{"formula": "free-standing (100) slab of antipolar orthorhombic (Pbca) ZrO2 with 6 cation layers", "case": "indexed with a = 10.1 Å, b = 5.3 Å, c = 5.1 Å, O adatoms in a peroxo configuration, 2 per 27 Å² cell on each face", "xc": "r²SCAN+rVV10", "remark": "not checked against measurements", "cation interlayer relaxation Δd_1,2 vs. bulk (counted from the surface inward, top and bottom averaged) [%]": 1.7, "cation interlayer relaxation Δd_2,3 vs. bulk (counted from the surface inward, top and bottom averaged) [%]": -0.1, "cation interlayer relaxation Δd_3,4 vs. bulk (counted from the surface inward, top and bottom averaged) [%]": 0.2}
{"formula": "GaN", "case": "vacancy-Cd pair (V_N–Cd_Ga), overall spin moment 1 μB when the defect charge is +1, 0 μB when it is 0", "xc": "DD-r²SCAN", "remark": "one charge is never the lowest (negative U); such values missed their lab check", "PL band width W(0 K) for electron capture by the +1 state [eV]": 0.40}
{"formula": "a free-standing (100) film of 6 cation layers cut from brookite (Pbca) TiO2", "case": "indexed on a 9.2 × 5.4 × 5.1 Å cell, with 1 HF taken up on each face per 28 Å² cell", "xc": "r²SCAN+rVV10", "remark": "not checked against measurements; sensitive to the arrangement of H; the k-mesh can miss a band edge", "mean ionization potential (IP) of the top and bottom surfaces [eV]": 8.24, "χ (mean of both faces) [eV]": 5.49, "computed energy gap (counting any surface states) [eV]": 2.8}
{"formula": "gas-phase unimolecular decomposition of the SiH3(NC4H8) cation to SiH2(NC4H8) + H⁺", "case": "ligand: pyrrolidino", "xc": "ωB97M-V//ωB97X-D3(BJ)", "remark": "not checked against measurements", "energy of dissociation at 0 K [eV]": 9.48}
{"formula": "Si", "sg": "Fd-3m", "case": "recoiling Si atom, PKA coordinated by 4 Si, 144-atom supercell, 0 K, recoil direction [-1 -0.52 -0.09], 43° from the direction to a bonded neighbor, impact parameter 1.2 Å with the Si atom 3.7 Å ahead, single trajectory, PKA energy 35.7 eV", "xc": "r²SCAN molecular dynamics", "potential energy increase ΔU with respect to the ideal lattice after 36.32 fs [eV]": 13.80, "potential energy increase ΔU with respect to the ideal lattice after 54.57 fs [eV]": 20.50}
{"formula": "gaseous Mn(EtCp)2", "case": "name: bis(ethylcyclopentadienyl)manganese", "xc": "PBE0-D3(BJ)//ωB97X-D3(BJ)", "remark": "a ground state's spin is unsure", "electronic energy of the sextet relative to the doublet [eV]": -0.19}
{"formula": "gaseous RuI(CO)4", "case": "name: tetracarbonyliodoruthenium", "xc": "binary-encounter-Bethe (BEB) theory on Hartree-Fock orbitals with an ωB97M-V threshold", "remark": "not checked against measurements; Hartree-Fock's electronic state may differ from DFT's", "total electron ionization cross section at 8 eV [Å²]": 0.0349, "total electron ionization cross section at 10 eV [Å²]": 0.583, "total electron ionization cross section at 12 eV [Å²]": 1.82, "total electron ionization cross section at 15 eV [Å²]": 3.87, "total electron ionization cross section at 20 eV [Å²]": 6.94, "total electron ionization cross section at 30 eV [Å²]": 12.7}
{"formula": "fluorinated wz-ZnO(10-10), 11.9 F nm⁻²", "case": "reaction Zn* + 2 F* + NMe3(g) → Zn vacancy + ZnF2(NMe3)(g) at a top Zn atom (originally bonded to 4 F and 1 O), A = 1.34 nm² per surface cell", "xc": "rev-vdW-DF2//r²SCAN+rVV10", "remark": "not checked against measurements; the surface is metastable, as it has a lower form", "ΔE_rxn per atom removed (overall reaction) [eV]": 1.26}
{"formula": "gas-phase dissociative electron attachment e⁻ + Mg(tBu)Cl → Mg(tBu) + Cl⁻", "xc": "PBE0-D3(BJ)//ωB97X-D3(BJ)", "remark": "not checked against measurements", "thermodynamic threshold energy at 0 K [eV]": 1.12}
{"formula": "Al 4-atom cluster supported on TiN(111) with a complete O layer occupying the next layer of N sites", "case": "most favorable lying-down configuration", "xc": "r²SCAN+rVV10", "remark": "an idealized termination", "shortest Al-Al bond length in the cluster [Å]": 2.69, "shortest distance to a surface O atom [Å]": 1.83, "Bader charge transfer from the cluster to the support (positive when the cluster loses electrons) [e]": 5.16, "net spin magnetization of the cluster by Hirshfeld partitioning [Bohr magnetons]": 0.0, "adhesion energy of the cluster to the support, without cluster relaxation energy (positive = attractive) [eV]": 8.82}
{"formula": "Ge(110) covered with hydrogen except at the reacting site", "case": "band of the scissor of SiH2 bonded to Ge and Si (one mode per cell) at the reacting site after the step Si2H6(g) → Si2H5* + H* (at two bonded surface atoms (bare Ge and bare Ge)), A_cell = 1.4 nm²", "xc": "r²SCAN+rVV10", "remark": "the product may have lower forms", "harmonic normal-mode frequency [cm⁻¹]": 907, "harmonic frequency with H replaced by D [cm⁻¹]": 661}
{"formula": "non-crystalline In–Ga–Zn oxide with [In]:[Ga]:[Zn] = 2:1:1", "case": "In atom (bonded to 6 O at 2.10 to 2.44 Å), defect-free, melt-quenched sample 4", "xc": "LAK on r²SCAN geometries", "remark": "such values missed their lab check, which had only other elements; a learned potential made the glass", "C_Q(¹¹⁵In) [MHz]": -177}
{"formula": "CoSi2", "sg": "Fm-3m", "case": "fluorite-type structure, in tension along [100], other stresses relaxed", "xc": "RPBE", "remark": "not checked against measurements; in r2SCAN an instability sets in before the peak", "engineering tensile strain at peak stress [%]": 55}
{"formula": "zinc-blende BP", "sg": "F-43m", "case": "Ta interstitial (Ta_i)", "xc": "r²SCAN with HSE06 band edges", "remark": "a lower state may be missing", "lowest stable charge state [e]": -1}
{"formula": "bilayer of α-In2Se3-type In2S3 (fourfold side up) on α-In2Se3-type In2S3 (fourfold side down) in AbBcA CaBbC stacking", "case": "site order: bottom to top, uppercase = anion", "xc": "rev-vdW-DF2", "remark": "not checked against measurements", "interlayer shear frequency ω_S in the rigid-layer model [cm⁻¹]": 14.5, "rigid-layer compressional mode frequency [cm⁻¹]": 27.3}
{"formula": "reaction Ru(C2H5)Cp(CO)2* → Ru(C2H4)Cp(CO)2* + H* on Ru(0001) precovered with 10.1 O per nm²", "case": "lateral cell area: 1.59 nm²", "xc": "harmonic transition-state theory on RPBE//rev-vdW-DF2", "remark": "any barrier to entering the layer is left out; may be too fast, as any rise to the separated fragments isn't counted", "log10 γ (reaction probability per gas-phase collision with the surface, no blocking by the layer, 300 °C)": -22.4}
{"formula": "a free-standing (-111) film of 6 cation layers cut from monoclinic (P21/c) Hf0.5Zr0.5O2", "case": "Hf and Zr in alternate planes, bare, doped with 2 Y for Hf and 1 O vacancy per 44 Å² cell, dopants in the second cation layer", "xc": "r²SCAN+rVV10", "remark": "not checked against measurements; includes a move of the O vacancy to the surface; the k-mesh can miss a band edge", "dopant-side surface ionization potential [eV]": 6.04, "ionization energy (IE) on the side opposite the dopants [eV]": 6.82, "electron affinity χ on the dopant side [eV]": 2.17, "electron affinity (E_vac − E_C), far face [eV]": 2.95, "computed energy gap (counting any surface states) [eV]": 3.9}
{"formula": "non-crystalline SiCN hydrogenated to 21 at.% H (cell formula Si46N32C26H28)", "case": "reaction Si-C + H2O → Si-OH + H-C of one molecule with one Si-C bond, at a typical Si–C linkage of 1.9 Å, target Si bonded to 2 N and 2 C, leaving C to 2 H and 2 Si, with Si–C–X angles of 107°, 110° and 112°", "xc": "r²SCAN+rVV10", "remark": "this method missed its lab check on reaction energies; the glass is a bond-switching model; this glass's gap and easiest reactions may be those of defects", "Δ_rE relative to the infinitely separated molecule and glass, negative if exoergic [eV]": -0.64}
{"formula": "formation of Co(s) and 4 CO(g) from Co(CO)4(g)", "xc": "r²SCAN+rVV10//rev-vdW-DF2", "remark": "this method missed its lab check, putting depositions too far uphill", "ΔE_el for the reaction [eV]": 2.46, "free energy change of the reaction at 200 °C, 1 bar of each gas [eV]": 0.37, "free energy change of the reaction at 300 °C, 1 bar of each gas [eV]": -0.02, "free energy change of the reaction at 400 °C, 1 bar of each gas [eV]": -0.41}
{"formula": "AlAs", "case": "P hopping between interstitial positions, path: the lowest for long-range travel, charge +1", "xc": "r²SCAN", "remark": "a rival form or path lies close; not checked against measurements", "lowest principal value of the elastic dipole difference, saddle point minus orientation-averaged ground state (positive = expansive) [eV]": -5.8, "intermediate principal value of the saddle-point elastic dipole tensor relative to the orientation-averaged ground state (positive = expansive) [eV]": -2.3, "maximum eigenvalue of the elastic dipole difference P_saddle − ⟨P_gs⟩, with ⟨ ⟩ the average over orientations (positive = expansive) [eV]": 7.8}
{"formula": "the reaction CHNH* → CH* + NH* on Ir(111)", "xc": "harmonic transition-state theory on RPBE//rev-vdW-DF2", "log10 k_f(200 °C) in s⁻¹": -2.3, "log10 k_f(300 °C) in s⁻¹": 0.4, "log10 k_f(400 °C) in s⁻¹": 2.3, "log10 of the reverse rate constant in s⁻¹ at 300 °C, per site at unit coverages": -4.0}
{"formula": "non-crystalline In–Ga–Zn oxide with [In]:[Ga]:[Zn] = 4:2:3", "case": "Ga atom (bonded to 5 O at 1.84 to 2.10 Å), defect-free, melt-quenched sample 1", "xc": "r²SCAN with semicore states", "remark": "such values missed their lab check; a learned potential made the glass; the sign means little, as η is near 1", "gallium-71 quadrupolar coupling C_Q [MHz]": -9.1}
{"formula": "PtYGe", "sg": "Pnma", "case": "at the r2SCAN equilibrium geometry, lattice constants ordered b < a < c", "xc": "r²SCAN + spin-orbit coupling + Boltzmann transport with a constant mean free path", "remark": "not checked against measurements", "relative resistivity change in a transverse magnetic field (orbital effect, averaged over three axes, B times mean free path of 100 T nm) [%]": 3.2, "relative resistivity change in a transverse magnetic field (orbital effect, averaged over three axes, B times mean free path of 1000 T nm) [%]": 76, "three-axis-averaged longitudinal orbital magnetoresistance at Bλ = 100 T·nm [%]": 1.2, "three-axis-averaged longitudinal orbital magnetoresistance at Bλ = 1000 T·nm [%]": 19}
{"formula": "gas-phase reaction LuCl3 → LuCl2 + Cl", "xc": "ωB97M-V//PBE0-D3(BJ)", "remark": "not checked against measurements", "DH_298 (bond dissociation enthalpy) [kJ mol⁻¹]": 509.4, "Gibbs free energy of reaction at 298 K and 1 bar [kJ mol⁻¹]": 469, "Gibbs free energy of reaction at 500 K and 1 bar [kJ mol⁻¹]": 440, "Gibbs free energy of reaction at 700 K and 1 bar [kJ mol⁻¹]": 411}
{"formula": "clean NiSi(010) (Pnma setting, b the shortest axis)", "case": "O atom (bonded to 2 H, and to Si of the surface) of intact adsorbed H2O, at a coverage of 0.89/nm²", "xc": "PBEsol ΔSCF on r²SCAN+rVV10 geometries", "remark": "not checked against measurements; the thin slab distorts; the surface is metastable, as it has a lower form", "XPS chemical shift of O 1s vs. O bonded to 2 H in H2O(g) (adsorbate-free surface work function added) [eV]": -0.99}
{"formula": "non-crystalline In–Ga–Zn oxide with [In]:[Ga]:[Zn] = 10:1:1", "case": "In atom (bonded to 6 O; 2.82 Å from the defect) at interstitial H (charge -1; as a hydroxyl; nearest metals In at 2.6 Å, Ga at 2.6 Å, Ga at 2.8 Å, In at 2.8 Å and In at 3.1 Å)", "xc": "r²SCAN", "remark": "not checked against measurements; a learned potential made the glass; it may ionize in a larger cell; metals trap two of the electrons, and in HSE06 such forms are almost never as stable as charge +1; includes a lasting rearrangement of the glass; without the cell's charged background, about 0.2 eV higher per unit of positive charge; with the core hole its sign may differ", "initial-state In 1s core-level shift (CLS) from the mean In binding energy in the defect-free film [eV]": 0.24, "change in the atom's initial-state In 1s binding energy on introducing the defect [eV]": 0.22}
{"formula": "La-doped wurtzite GaN with La on 8.33% of cation sites", "case": "(0001) layer biaxially strained by +1%, one Ga44La4N48 quasirandom cell, no configurational averaging", "xc": "LDA", "remark": "not checked against measurements", "longitudinal sound velocity v_33^D [km/s]": 7.33}
{"formula": "Pd2Si", "sg": "P-62m", "case": "N interstitial (N_i), lowest-energy site, N coordinated by 2 Si", "xc": "r²SCAN", "smallest ħω of the three localized N modes in a rigid host lattice [meV]": 23, "N LVM energy (middle of 3 modes, fixed host) [meV]": 23, "ħω_max of the three N modes (fixed host) [meV]": 90}
{"formula": "α-quartz SiO2", "case": "interstitial Si (Si_i), most stable configuration of each charge state", "xc": "DD-r²SCAN", "remark": "a doubtful state; depends on the cell's size; not checked against measurements", "∂(ε(+4/+2) − E_VBM)/∂P [meV/GPa]": 63, "pressure coefficient of E_C − ε(+4/+2) [meV/GPa]": 66}
{"formula": "Si surface vacancy on C49 HfSi2(021) (Si-terminated)", "case": "surface reconstruction not considered", "xc": "RPBE + transition-state theory with r²SCAN vibrations", "remark": "the same calculation in r2SCAN missed its lab check on pure metals' adatoms; another, rearranged cut of this plane is lower; this ideal face wouldn't be stable in equilibrium", "log10 D of the defect itself, not weighted by its concentration, in cm²/s at 300 °C across [100]": -15.0, "common logarithm of the surface mass-transport product δD (cm³/s) across [100] in stoichiometric material at 100 °C": -37.8, "common logarithm of the surface mass-transport product δD (cm³/s) across [100] in stoichiometric material at 300 °C": -27.9, "common logarithm of the surface mass-transport product δD (cm³/s) across [100] in stoichiometric material at 400 °C": -25.2}
{"formula": "adsorbed Al(CH3)F2 on Al-terminated Al3Ta(110)", "xc": "detailed balance with unit sticking on optB88-vdW//rev-vdW-DF2", "remark": "the same calculation in rev-vdW-DF2 missed its lab check on binding energies", "log10 of the rate constant for desorption in s⁻¹ at 200 °C": -4.5, "log10 of the rate constant for desorption in s⁻¹ at 300 °C": -0.7, "log10 of the rate constant for desorption in s⁻¹ at 400 °C": 1.9}
{"formula": "Si(001)-(2×1):Cl at an in-plane strain of −1.5%", "case": "reaction C (second layer) + Si (top layer) → C (top layer) + Si (second layer) (direct exchange between the top two layers; the two bonded atoms swap places directly, with no adatom or vacancy to help), lateral cell area of 2.29 nm²", "xc": "transition-state theory on HSE06-D3(BJ)//r²SCAN+rVV10", "remark": "not checked against measurements", "lg(k/s⁻¹) at 400 °C": -12.9, "lg(k/s⁻¹) at 600 °C": -6.9, "lg(k/s⁻¹) at 800 °C": -3.0, "lg(k/s⁻¹) at 1000 °C": -0.4}